Simulation summary

TaRuCu3Pt (space group Cm), Cm order with 33% unlike pairs / HISS / density of states within about 0.4 eV of the Fermi level: 0.415 states/eV per atom
trigonal Nb3MoCu2Al6 (space group P3m1), +1.5% shear strain between [11-20] and [0001] / r²SCAN-L / density of states within about 0.4 eV of the Fermi level: 0.337 states/eV per atom
orthorhombic La4PtSeS2 (space group Imma), Imma order with 62% unlike pairs / DFT (PBEsol) / density of states within about 0.4 eV of the Fermi level: 0.645 states/eV per atom / shear modulus (Hill average): 33.86 GPa / Young's modulus (Hill average): 89.08 GPa / highest zone-centre vibration of the computed cell: 239.1 cm⁻¹ / energy relative to the P2/m order: 7.964 meV/atom / Poisson's ratio (Hill average): 0.315
NbCu2CoAl2 (space group Pmma), -2% uniaxial strain along [010] / DFT (PBEsol) / density of states within about 0.4 eV of the Fermi level: 0.550 states/eV per atom / energy relative to the unstrained cell: 1.357 meV/atom / uniaxial stress, positive in tension: -1.803 GPa